CuSc2Y, (110)-oriented slab, approximately 8 Å thick, indexed in the ordered unit cell, with Hf on the outermost Sc sites; PBEsol; mean distance to the nearest neighbour: 2.674 Å; height between the outermost atoms: 6.859 Å; distance from a replaced site to the nearest atom of the rest of the film: 2.604 Å
In3NiPd(10-10) slab [P-3m1, #164], 3.8 Å thick layer; r2SCAN; mean distance to the nearest neighbour: 2.548 Å; distance between the film's outermost nuclei: 3.008 Å; shortest distance between two atoms: 2.338 Å
AgCa3Ga3Sn2(10-10) slab [P-62m, #189], 6.3 Å thick layer; r2SCAN; mean distance to the nearest neighbour: 2.867 Å; distance between the film's outermost nuclei: 5.150 Å; shortest distance between two atoms: 2.705 Å
Sr6PtBi2 [P-62m], (10-10) surface, 22.9 Å film; r2SCAN; mean distance to the nearest neighbour: 3.319 Å; distance between the film's outermost nuclei: 21.81 Å; shortest distance between two atoms: 3.135 Å